We ran r²SCAN+rVV10 on PCl3 on hydroxylated monoclinic ZrO2(-111) with 4.5 bridging OH per nm² (coverage 0.75 per nm², intact) (remark: not checked against measurements; at best metastable, as a reacted form is lower in r2SCAN+rVV10) and found that its ΔE_ads (negative means binding) is -0.81 eV.